At the r²SCAN level, LaScGa2Al2(0001) [#164] (GaAl termination above Sc) shows a work function of 3.81 eV.
According to r²SCAN, LaNiSi2(010) [#63] (Ni termination above 2 Si) has a work function of 4.76 eV.
According to r²SCAN, the (111) surface of ScNiPtCu [Pmmm] (ending in ScNiPtCu over ScNiPtCu) has a work function of 4.40 eV.
At the r²SCAN level, SrPt2Ge2(001) [#129] (Sr termination above Pt) shows a work function of 2.09 eV.
At the r²SCAN level, ThRh4B4(100) [#137] (ThRh2B2 termination above B) shows a work function of 3.31 eV.
At the r²SCAN level, MgZr3PdPt2Al2(010) [#38] (Al termination above Pt) shows a work function of 4.59 eV.
At the r²SCAN level, L21 Co2NbAl(111) (Nb termination above Co) shows a work function of 3.01 eV.
At the r²SCAN level, Sr3CuFe2O8(100) [#47] (Sr3O2 termination above CuFe2O6) shows a work function of 2.10 eV.
At the r²SCAN level, CaCu4P3(102) [#123] (Cu termination above P) shows a work function of 4.37 eV.
At the r²SCAN level, B2 LaMg(110) [#221] (LaMg termination above LaMg) shows a work function of 3.13 eV.
At the r²SCAN level, TaNi3(100) [#59] (TaNi3 termination above TaNi3) shows a work function of 4.89 eV.
According to r²SCAN, Al8Si(301) [#139] (Al8Si termination above Al8Si) has a work function of 4.15 eV.
According to r²SCAN, HoPdIn(10-10) [#189] (In termination above Pd) has a work function of 4.25 eV.
According to r²SCAN, Ca3Al2Si2(011) [#71] (Ca termination above Si) has a work function of 2.69 eV.
According to r²SCAN, DyRh2Ge2(101) [#139] (half a layer of Dy termination above Rh) has a work function of 3.64 eV.
According to r²SCAN, the (103) surface of PrMn2Si2 [I4/mmm] (ending in Mn over Si) has a work function of 3.69 eV.
According to r²SCAN, Sc3Rh5B2(100) [#127] (ScRh termination above Rh) has a work function of 3.27 eV.
At the r²SCAN level, LaPt2Cu3(010) [#65] (Cu termination above 2 Pt) shows a work function of 4.73 eV.
At the r²SCAN level, La2PtCu(001) [#26] (La termination above Pt) shows a work function of 2.28 eV.
According to r²SCAN, Y6Pt13Al4(100) [#229] (4 Pt termination above Y) has a work function of 4.21 eV.
At the r²SCAN level, the (101) surface of orthorhombic MnP [Pnma] (ending in P over P and 2 Mn) shows a work function of 4.95 eV.
According to r²SCAN, the (100) surface of TiGe [Pnma] (ending in Ge over Ti) has a work function of 4.84 eV.
According to r²SCAN, the (100) surface of YRhGe2 [Immm] (ending in YRhGe2 over YRhGe2) has a work function of 4.28 eV.
At the r²SCAN level, double perovskite La2ZnRhO6(11-3) (O termination above 3 O) shows a work function of 5.20 eV.
According to r²SCAN, Ba3CrS5(11-20) [#193] (S termination above 2 Ba) has a work function of 2.48 eV.
At the r²SCAN level, Sc2RuAu(100) [#123] (2 Sc termination above RuAu) shows a work function of 3.37 eV.
At the r²SCAN level, Y2AlGe3(101) [#62] (Y termination above Y and Ge) shows a work function of 3.15 eV.
At the r²SCAN level, Sc4RhPt2Zn(0001) [#166] (Sc termination above Pt) shows a work function of 2.70 eV.
According to r²SCAN, ordered ScPt2Ga0.5Al0.5(0001) [#164] (Pt termination above Ga) has a work function of 4.72 eV.
At the r²SCAN level, the (001) surface of YAg2Si2 [I4/mmm] (ending in Si over Y) shows a work function of 4.90 eV.
According to r²SCAN, half-Heusler HfRhSb(111) (Hf termination above Rh) has a work function of 3.66 eV.
According to r²SCAN, Fe3Al9Si(0001) [#194] (3 Al termination above Fe3Al3) has a work function of 3.90 eV.